CuBe (Pm-3m), under [110] uniaxial tensile stress by GGA-PBEsol (remark: not checked against measurements; in r2SCAN an instability sets in before the peak) → engineering tensile strain at the peak stress 22.5 %